Simulation summary

## an O vacancy near the interface of SiO2 on the polar faces of 4H-SiC, 0.9 Å into the amorphous SiO2 from interface 1, the Si face, (0001), of 4H-SiC against SiO2, at a site bonded to 2 Si
HISS results
remark: one site in one model; the same calculation in HSE06 missed its lab check
transition level above valence band of 4H-SiC (+2/0): 0.67 eV

## diamond-cubic germanium, substitutional oxygen, defect charge -1, 1 unpaired spin, O shifted off its lattice site, akin to an interstitial-vacancy complex, no phonon scattering by electrons or holes, 1E20 defects/cc
PBEsol (partly with r²SCAN force constants) + T-matrix and Boltzmann transport results
remark: the same calculation in r2SCAN missed its lab check on dopants that give free carriers; leaves out scattering by the defect's spin or reorientation; from a small supercell, whose images affect the defect strongly; the host's gap nearly or wholly closes in this functional; rough, as an atom is too loosely held to be harmonic; the force constants are rough; sensitive to a small gap between the defect's levels
lattice thermal conductivity at 300 K (with only the defect's mass change): 44.5 W/(m K)
lattice thermal conductivity at 300 K (with only the defect's force-constant change): 16.2 W/(m K)

## interstitial F in amorphous In-Ga-Zn oxide (In:Ga:Zn = 1:1:4), at a site where it rests at charge -1 as a fluoride ion, with F bonded to Zn at 1.93 Å, Zn at 2.15 Å, Fermi level at the conduction band minimum, against ½F2
HISS results
remark: a learned potential made the glass; not checked against measurements; one site in one model
formation energy (charge -1): -3.66 eV

## unsupported 8-cation-layer Hf₀.₅Zr₀.₅O₂ (100) slab cleaved from the tetragonal P42/nmc phase, orientation referred to a 3.6 Å × 3.6 Å × 5.2 Å cell, cation planes alternately Hf and Zr, 1 surface O replaced 1:1 with NH per 37 Å² on each face
r²SCAN+rVV10 results
remark: not checked against measurements; the film left that phase as it relaxed, and what it became depends on the search
excess energy per surface area (mean of both faces, relative to the crystal and free NH3 and H2O at 0 K): 2.122 J/m²
energy relative to the bulk monoclinic (P21/c) phase and free NH3 and H2O at 0 K: 708.7 meV per cation

## substrate-free HfO₂ film 5 cation layers thick, cut parallel to the (211) plane of the antipolar Pbca crystal, indices defined for lattice constants 10.0, 5.2, 5.0 Å, nothing adsorbed
one-shot HSE06 on r²SCAN+rVV10 orbitals and geometries results
remark: this method missed its lab check; the k-mesh can miss a band edge
ionisation energy (from the bulk band edge, mean of both faces): 8.36 eV

## AlN(0001) with three OH and one H₂O per four outermost Al atoms, one on each, Cl atom (no bond to the surface; accepting 3 H bonds from O) of reacted HfCl4 (split into Cl3Hf (on O) and Cl (with no bond to the surface)), adsorbed at an areal density of 1.00/nm²
HSE06 ΔSCF on r²SCAN+rVV10 geometries results
remark: its lab check passed, but had no case like this; the slab has an unscreened polarization field; the surface is metastable, as it has a lower form; the slab's own field lowers the top's lines by roughly 0.55 eV against the substrate's; other products may be lower
core-level Cl 2p3/2 binding energy (from the vacuum level of the adsorbate-free surface, calibrated to one measured line): 202.06 eV

## step in which adsorbed CHNC(CH₃)NC and adsorbed O react to give adsorbed CNC(CH₃)NC and adsorbed OH on Rh(111)
RPBE//rev-vdW-DF2 results
remark: not checked against measurements
reaction energy (each species adsorbed separately): -0.15 eV

## dried amorphous SiO₂ surface with strained, exposed Si and a free OH density of 1.4 nm⁻², surface O atom (bonded to 2 Si, and to Ru of the adsorbate; 1.8 Å below the adsorbate-free surface's top heavy atom) beside intact adsorbed RuO4, adsorbed at an areal density of 0.69/nm²
r²SCAN ΔSCF on r²SCAN+rVV10 geometries results
remark: its lab check passed, but had no case like this; one small patch, and a learned potential made the glass; the surface is metastable, as it has a lower form
core-level O 1s binding energy (from the vacuum level of the adsorbate-free surface, calibrated to one measured line): 537.45 eV
core-level O 1s binding-energy shift (relative to the substrate's own line): -0.72 eV
initial-state part of the O 1s shift (relative to the substrate's own line): 0.26 eV
final-state (screening) part of the O 1s shift (relative to the substrate's own line): -0.98 eV

## a shorted capacitor of wurtzite Al0.67Sc0.33N (0001) between Al(111) electrodes, 8 cation planes thick, ordered alloy with zigzag chains of the rarer cation, fcc Al strained to fit the film, abrupt single-domain model, with 1 N added for each outermost cation at its top interface, polarized away from the top interface, at the interface that the polarization points toward
r²SCAN+rVV10 results
remark: not checked against measurements; an electrode reconstructed
distance from the film's outermost cations to the electrode's first plane: 2.71 Å
buckling of the electrode's first plane: 0.07 Å
Bader charge of the nearer half of the electrode: -2.78 e/nm²
mean Bader charge of the film's outermost N: -2.24 e
greatest height of the film's N beyond its outermost cations: -0.50 Å

## the reaction SiN(CH3)2* + H* → HN(CH3)2* + Si* on Ru/Si-terminated CsCl-type RuSi(110)
harmonic transition-state theory on optB88-vdW//rev-vdW-DF2 results
remark: the same calculation in rev-vdW-DF2 missed its lab check on barriers; the saddle is only one stage's, and another may be higher; DFT didn't follow the whole path
log10 of the forward rate constant in s⁻¹ (200 °C, per site at unit coverages): -5.8
log10 of the forward rate constant in s⁻¹ (300 °C, per site at unit coverages): -2.7
log10 of the forward rate constant in s⁻¹ (400 °C, per site at unit coverages): -0.4
log10 of the backward rate constant in s⁻¹ (300 °C, per site at unit coverages): 3.8

## carborundum (#186), Cu_i at the (0001) single Shockley SF (3,1), polytype 4H, Zhdanov numbers along the outward normal of the Si face, net charge +1
HSE06 on r²SCAN geometries (VASP) results
remark: not checked against measurements; uncertain by about 0.005 eV from the potential step across the fault
segregation energy (on the lowest site in or beside the fault, negative if bound, from the side of the polar fault on which the guest's energy is lower): 0.014 eV

## the gas-phase reaction GeMe3(NH2) → GeMe3 + NH2
a collision-limit estimate on ωB97M(2)//PBE0-D3(BJ) results
remark: not checked against measurements
log10 of an upper bound on the high-pressure rate constant in s⁻¹ (200 °C): -23.7
log10 of an upper bound on the high-pressure rate constant in s⁻¹ (300 °C): -16.4
log10 of an upper bound on the high-pressure rate constant in s⁻¹ (400 °C): -11.4

## hydroxylated monoclinic ZrO₂ (1̄11) facet with 4.5 μ-OH groups per nm², C atom (in C5H9O2; bonded to 4 C) of reacted tBuCOOH (split into C5H9O2 (on Zr) and H (on O)), adsorbed at an areal density of 0.75/nm²
r²SCAN ΔSCF on r²SCAN+rVV10 geometries results
remark: its lab check passed, but had no case like this; other products may be lower
core-level C 1s binding energy (from the vacuum level of the adsorbate-free surface, calibrated to one measured line): 290.21 eV

## the reaction MoOCl4* + SiH3* → MoOCl3* + SiH3Cl* on Mo/Si-terminated tetragonal MoSi2(110)
harmonic transition-state theory on r²SCAN+rVV10//rev-vdW-DF2 results
remark: the same calculation in rev-vdW-DF2 missed its lab check on barriers; the barrier may be too low, as DFT didn't follow the whole path
log10 of the forward rate constant in s⁻¹ (200 °C, per site at unit coverages): 9.7
log10 of the forward rate constant in s⁻¹ (300 °C, per site at unit coverages): 10.2
log10 of the forward rate constant in s⁻¹ (400 °C, per site at unit coverages): 10.6
log10 of the backward rate constant in s⁻¹ (300 °C, per site at unit coverages): 4.3

## monolayer AlS in the GaSe structure on polar monolayer α-In₂Se₃, 2×2 on √3×√3 cells, rotated by 30°, the polar layer strained to fit, the polar layer's dipole towards GaSe-type AlS, which lies on its fourfold side
r²SCAN+rVV10 results
remark: not checked against measurements
calculated band gap: 1.15 eV

## calcium nickel nitride (#131)
r²SCAN + Boltzmann transport results
remark: this method missed its lab check
electron mean free path at 295 K, as ρλ over the phonon-limited resistivity (along a): 35.1 nm
electron mean free path at 295 K, as ρλ over the phonon-limited resistivity (along c): 29.7 nm
current-weighted electron mean free path at 295 K (along a): 36.3 nm
current-weighted electron mean free path at 295 K (along c): 32.1 nm

## underdense amorphous InGaZnO₄ of density 5.24 g/cm³, O atom (bonded to 1 In, 1 Ga and 1 Zn; 2.74 Å from the defect) at interstitial H (charge -1; as H on metal; nearest metals Zn at 1.6 Å, In at 2.0 Å, Ga at 2.9 Å, Ga at 3.1 Å and In at 3.3 Å)
DFT (r2SCAN) results
remark: not checked against measurements; a learned potential made the glass; usually not the lowest form at this charge; without the cell's charged background, about 0.2 eV higher per unit of positive charge; with the core hole its sign may differ
initial-state O 1s binding-energy shift (relative to its element's mean in the defect-free film): 0.10 eV
initial-state O 1s binding-energy shift (relative to the same atom without the defect): -0.19 eV

## As DB (AsGaIn back-bonded) near Al₂O₃/In₀.₅Ga₀.₅As(001) with As termination, 1.3 Å into the In0.5Ga0.5As from interface 1, the upper As-terminated (001) face of In0.5Ga0.5As against Al2O3, total charge 0, reaction: As• + H2O → As-OH + H
LC-ωPBE + transition-state theory with a kT/h prefactor results
remark: one path at one site in one model; the released atom ends up bonded, not free; an end point may not be fully relaxed; may include a change elsewhere in the stack; more than one step, with one saddle converged; not checked against measurements
log10 of the zero-point-corrected reverse rate per second (at 125 °C): -2.9
log10 of the zero-point-corrected reverse rate per second (at 400 °C): 3.8

## first transition state in the aqueous cleavage of the Si-Sb bond of SiH2(OH)-SbH2 (a cluster model of antimony-doped silicon) by HF2⁻, 3 further explicit waters, etchant at 1 mol/L, associative path; at this point: Si-F forms
ωB97M-V/SMD//B3LYP-D4 results
remark: the vibrations don't confirm a saddle
Si-Sb Wiberg bond order (bond to the leaving group): 0.96
intrinsic atomic orbital charge on the central Si: 0.88 e
intrinsic atomic orbital charge on the leaving Sb: 0.15 e
Si-F Wiberg bond order (forming bond): 0.14

## thermal ALD of TiSi2 on Si-terminated C54-TiSi2(111) from Ti(N(CH3)2)2Cl2, then SiH3CH3, doses: 10 Pa for 2 s then 100 Pa for 10 s, with 5 s purges
a mean-field microkinetic model on RPBE//rev-vdW-DF2 (worse than guessing on published processes) results
remark: this model missed its lab check; growth from the precursor alone may be false; the model has no sink for the precursor's carbon, so any that stays limits growth; saturation is unsure, as dense layers rebuild the surface; no growth of TiSi2, with solid C favoured; that may be false, as this functional puts deposition too far uphill
net Si growth per cycle (200 °C): 0.00 atoms/nm²
net Ti growth per cycle (200 °C): 0.00 atoms/nm²
net Si growth per cycle (300 °C): 0.00 atoms/nm²
net Ti growth per cycle (300 °C): 0.00 atoms/nm²
net Si growth per cycle (400 °C): 0.00 atoms/nm²
net Ti growth per cycle (400 °C): 0.00 atoms/nm²

## step in which adsorbed CH₂CHCHCH₂ and adsorbed O react to give adsorbed CH₂CHCHCH and adsorbed OH on Ru(0001)
rev-vdW-DF2 results
C-H distance in the transition state (breaking bond): 1.49 Å
H-O distance in the transition state (forming bond): 1.27 Å
magnitude of the transition state's imaginary frequency (rigid slab): 1561 cm-1
net Bader charge on the adsorbate in the transition state: -1.15 e
zero-point correction to the forward barrier: -0.13 eV

## bulk In2O3 (Ia-3), etch reaction 1/2 In2O3(s) + 3 HCOOH(g) → In(HCOO)3(g) + 1.5 H2O(g)
HSE06-D3(BJ)//r²SCAN+rVV10 results
remark: only r2SCAN+rVV10 has a lab check's verdict
overall reaction energy per atom removed: 0.42 eV

## gaseous SiH2F, name: fluorosilyl radical
ωB97M-V//ωB97X-D3(BJ) results
remark: not checked against measurements
vertical ionization energy: 8.96 eV
vertical electron affinity: 0.94 eV
anion vertical detachment energy: 2.04 eV

## aqueous-phase Ge–Ge cleavage reaction of Ge(GeH₃)₃-GeH₃ (a cluster model for Ge) with F⁻, adduct-free direct pathway, 1 M etchant, 3 added explicit waters
ωB97M-V/SMD//B3LYP-D4 results
remark: this method missed its lab check; ωB97M-V's barriers for Ge and SiGe are far above those from measured etch rates
Gibbs energy barrier at 25 °C (largest rise from the reactants or any minimum reached first): 169.9 kJ/mol
log10 of the Eyring rate per bond in s⁻¹ (25 °C, 1 mol/L of etchant): -17.0
log10 of the second-order Eyring rate constant per bond in L mol⁻¹ s⁻¹ (25 °C, dilute limit): -17.0